First-principles data

Calculations on HfNb4Ta2 (I4/mmm) with r2SCAN with the coupling to phonons yield a Sommerfeld coefficient γ in r2SCAN of 66.74 mJ/(mol K²). With r2SCAN with the coupling to phonons, we obtain for C5GeMo3Zr3 (R3m) a Sommerfeld coefficient γ in r2SCAN of 32.16 mJ/(mol K²). With r2SCAN with the coupling to phonons, we obtain for Bi2La (Pnnm) a Sommerfeld coefficient γ in r2SCAN of 4.24 mJ/(mol K²). Calculations on Sc2Se3Y (P-3m1) with r2SCAN with the coupling to phonons yield a Sommerfeld coefficient γ in r2SCAN of 17.28 mJ/(mol K²). With r2SCAN with the coupling to phonons, we obtain for Nb4PbZr2 (I4/mmm) a Sommerfeld coefficient γ in r2SCAN of 28.72 mJ/(mol K²). With r2SCAN with the coupling to phonons, we obtain for Mo4ReSi3 (I4/mcm) a Sommerfeld coefficient γ in r2SCAN of 23.20 mJ/(mol K²). Calculations on GeNbZr (I4/mmm) with r2SCAN with the coupling to phonons yield a Sommerfeld coefficient γ in r2SCAN of 4.49 mJ/(mol K²). With r2SCAN with the coupling to phonons, we obtain for Mo5GeB2 (I4/mcm) a Sommerfeld coefficient γ in r2SCAN of 19.87 mJ/(mol K²). With r2SCAN with the coupling to phonons, we obtain for SiB4As3 (P-43m) a Sommerfeld coefficient γ in r2SCAN of 5.38 mJ/(mol K²). Calculations on AsCdPd (I4/mmm) with r2SCAN with the coupling to phonons yield a Sommerfeld coefficient γ in r2SCAN of 2.53 mJ/(mol K²). With r2SCAN with the coupling to phonons, we obtain for InNb3Zr2 (P4/mmm) a Sommerfeld coefficient γ in r2SCAN of 32.25 mJ/(mol K²). Calculations on Cu3ZnS4 (P-43m) with r2SCAN with the coupling to phonons yield a Sommerfeld coefficient γ in r2SCAN of 23.27 mJ/(mol K²). Calculations on N3Ti4 (Cmmm) with r2SCAN with the coupling to phonons yield a Sommerfeld coefficient γ in r2SCAN of 12.48 mJ/(mol K²). With r2SCAN with the coupling to phonons, we obtain for B2HoRu (Pnma) a Sommerfeld coefficient γ in r2SCAN of 14.14 mJ/(mol K²). With r2SCAN with the coupling to phonons, we obtain for C3ScW2 (P6_3/mcm) a Sommerfeld coefficient γ in r2SCAN of 1.42 mJ/(mol K²). With r2SCAN with the coupling to phonons, we obtain for C5Nb5Zr (C2/m) a Sommerfeld coefficient γ in r2SCAN of 12.29 mJ/(mol K²). With r2SCAN with the coupling to phonons, we obtain for CaInZn10 (I4_1/amd) a Sommerfeld coefficient γ in r2SCAN of 7.57 mJ/(mol K²). Calculations on B2N2Ti3 (R-3m) with r2SCAN with the coupling to phonons yield a Sommerfeld coefficient γ in r2SCAN of 6.49 mJ/(mol K²). With r2SCAN with the coupling to phonons, we obtain for Hf3N4Sc (Pm-3m) a Sommerfeld coefficient γ in r2SCAN of 7.87 mJ/(mol K²). Calculations on InMgSe2 (P4/mmm) with r2SCAN with the coupling to phonons yield a Sommerfeld coefficient γ in r2SCAN of 3.57 mJ/(mol K²). With r2SCAN with the coupling to phonons, we obtain for BaAu2Ge2 (I4/mmm) a Sommerfeld coefficient γ in r2SCAN of 7.27 mJ/(mol K²). With r2SCAN with the coupling to phonons, we obtain for MgMoAl2B8 (P6/mmm) a Sommerfeld coefficient γ in r2SCAN of 8.30 mJ/(mol K²). Calculations on InNb2Ti2 (I4/mmm) with r2SCAN with the coupling to phonons yield a Sommerfeld coefficient γ in r2SCAN of 16.77 mJ/(mol K²). Calculations on As2BaLa2O5Ru2Sc2 (I4/mmm) with r2SCAN with the coupling to phonons yield a Sommerfeld coefficient γ in r2SCAN of 17.17 mJ/(mol K²). With r2SCAN with the coupling to phonons, we obtain for Sc2ReTc3 (P63/mmc) a Sommerfeld coefficient γ in r2SCAN of 27.92 mJ/(mol K²). Calculations on GeTi2 (I4/mmm) with r2SCAN with the coupling to phonons yield a Sommerfeld coefficient γ in r2SCAN of 14.84 mJ/(mol K²). With r2SCAN with the coupling to phonons, we obtain for α-Si4Zr5 a Sommerfeld coefficient γ in r2SCAN of 15.44 mJ/(mol K²).